1. C6H6* → CHCHCHCHCHCH* on Ir(100): r²SCAN+rVV10//rev-vdW-DF2 (remark: the same calculation in rev-vdW-DF2 missed its lab check) activation barrier from the adsorbed reactant 1.52 eV, energy of the transition state relative to the gas-phase reactant -2.06 eV